DFT results

(-111) facet of monoclinic HfO<sub>2</sub> hydroxylated to 2.3 terminal and 2.3 bridging OH sites per nm², band of the bend of OH bonded to two Hf (the highest in wavenumber of 4 such; one mode per cell) at the reacting site after the step O-H* + RuCp2 → O-Ru(C5H5)* + CpH, in-plane cell area of 1.3 nm² by PBEsol (remark: not checked against measurements; the product may have lower forms; rough, from few k-points) → infrared band strength per cell, summed over the two in-plane axes 110 km/mol